DFT results

HSE06 run on elemental silicon, Fe_i–H_i, charge 0, spin 3/2, about Cs symmetry, nucleus: Si with 4 Si at 2.36 to 2.39 Å, 2.94 Å from the atom with the most spin (remark: the isotropic part lacks core polarization) finished: ²⁹Si HFC A_xx (principal value of smallest magnitude) = -9.12 MHz, middle principal silicon-29 HFC value by magnitude = -10.3 MHz, ²⁹Si HF tensor principal value A_ii (largest in magnitude) = -12.0 MHz
HSE06 run on 4H-carborundum (P63mc, hexagonal), As_Si–V_Si, 4H polytype, charge -1, spin 1, on the quasi-cubic site of Si and the quasi-cubic site of Si, about C1 symmetry, nucleus: Si with 4 C at 1.83 to 1.90 Å, 4.92 Å from the atom with the most spin (remark: the isotropic part lacks core polarization) finished: ²⁹Si HFC A_xx (principal value of smallest magnitude) = 16.6 MHz, middle principal silicon-29 HFC value by magnitude = 16.9 MHz, ²⁹Si HF tensor principal value A_ii (largest in magnitude) = 17.4 MHz
HSE06 run on β-trisilicon tetranitride (P63/m, hexagonal), Fe_Si center, charge +1, spin 5/2, about Cs symmetry, nucleus: Si with 4 N at 1.71 to 1.76 Å, 3.23 Å from the atom with the most spin (remark: a state with opposed spins is lower; not HSE06's ground state; the isotropic part lacks core polarization) finished: ²⁹Si HFC A_xx (principal value of smallest magnitude) = 3.73 MHz, middle principal silicon-29 HFC value by magnitude = 4.90 MHz, ²⁹Si HF tensor principal value A_ii (largest in magnitude) = 5.01 MHz
HSE06 run on quartz (silicon(IV) oxide) (P3221, trigonal), Ge_Si–O_i, charge -1, spin 1/2, about C1 symmetry, nucleus: Si with 4 O at 1.60 to 1.62 Å, 4.25 Å from the atom with the most spin (remark: the isotropic part lacks core polarization) finished: ²⁹Si HFC A_xx (principal value of smallest magnitude) = 1.86 MHz, middle principal silicon-29 HFC value by magnitude = 2.06 MHz, ²⁹Si HF tensor principal value A_ii (largest in magnitude) = 2.14 MHz